compound	space group	theory	bulk elastic modulus [GPa]
Al3Ni2Co	P2/m, #10	PET-OMat-S (machine-learned potential)	160